{"formula": "Hhfac adsorbed on Al/Cu-terminated η2-CuAl(001) (axes b < c < a)", "case": "Hhfac: hexafluoroacetylacetone (enol)", "xc": "RPBE//rev-vdW-DF2", "remark": "the same calculation in rev-vdW-DF2 missed its lab check on binding energies", "adsorption free energy in the harmonic approximation at 200 °C and 10 Pa [eV]": 0.00, "adsorption free energy in the harmonic approximation at 300 °C and 10 Pa [eV]": 0.31, "adsorption free energy in the harmonic approximation at 400 °C and 10 Pa [eV]": 0.61}
{"formula": "HCHO adsorbed on Al-terminated D023-ZrAl₃(110)", "xc": "RPBE//rev-vdW-DF2", "remark": "the same calculation in rev-vdW-DF2 missed its lab check on binding energies", "adsorption free energy in the harmonic approximation at 200 °C and 10 Pa [eV]": -0.10, "adsorption free energy in the harmonic approximation at 300 °C and 10 Pa [eV]": 0.15, "adsorption free energy in the harmonic approximation at 400 °C and 10 Pa [eV]": 0.40}
{"formula": "CH₃F on Al-terminated Ni₂Al₃(10-11)", "xc": "r2SCAN+rVV10//rev-vdW-DF2", "remark": "the same calculation in rev-vdW-DF2 missed its lab check on binding energies", "adsorption free energy in the harmonic approximation at 200 °C and 10 Pa [eV]": 0.59, "adsorption free energy in the harmonic approximation at 300 °C and 10 Pa [eV]": 0.80, "adsorption free energy in the harmonic approximation at 400 °C and 10 Pa [eV]": 0.99}
{"formula": "HF(ads) on Rh(100)", "xc": "rev-vdW-DF2", "remark": "this method missed its lab check on binding energies", "adsorption free energy in the harmonic approximation at 200 °C and 10 Pa [eV]": 0.67, "adsorption free energy in the harmonic approximation at 300 °C and 10 Pa [eV]": 0.85, "adsorption free energy in the harmonic approximation at 400 °C and 10 Pa [eV]": 1.02}
{"formula": "Al(CH3)2Cp adsorbed on Al/Ru-terminated RuAl(110)", "xc": "RPBE//rev-vdW-DF2", "remark": "the same calculation in rev-vdW-DF2 missed its lab check on binding energies; an adsorbate's ring lies on the surface, and has nearly left its metal; some starts fell apart, so it may be short-lived", "adsorption free energy in the harmonic approximation at 200 °C and 10 Pa [eV]": 0.54, "adsorption free energy in the harmonic approximation at 300 °C and 10 Pa [eV]": 0.88, "adsorption free energy in the harmonic approximation at 400 °C and 10 Pa [eV]": 1.21}
{"formula": "AlI on the Al/Cu-terminated (101) facet of the θ phase of CuAl₂", "xc": "RPBE//rev-vdW-DF2", "remark": "the same calculation in rev-vdW-DF2 missed its lab check on binding energies", "adsorption free energy in the harmonic approximation at 200 °C and 10 Pa [eV]": -0.52, "adsorption free energy in the harmonic approximation at 300 °C and 10 Pa [eV]": -0.28, "adsorption free energy in the harmonic approximation at 400 °C and 10 Pa [eV]": -0.04}
{"formula": "AlCpCl2 adsorbed on Al-terminated NiAl(100)", "xc": "RPBE//rev-vdW-DF2", "remark": "the same calculation in rev-vdW-DF2 missed its lab check on binding energies; an adsorbate's ring lies on the surface, and has nearly left its metal; some starts fell apart, so it may be short-lived", "adsorption free energy in the harmonic approximation at 200 °C and 10 Pa [eV]": -0.30, "adsorption free energy in the harmonic approximation at 300 °C and 10 Pa [eV]": 0.01, "adsorption free energy in the harmonic approximation at 400 °C and 10 Pa [eV]": 0.31}